CoNi3Si2 (P21/m), (010) surface, 5.5 Å film
functional: DFT-LDA
E_surf: 2.74 J/m²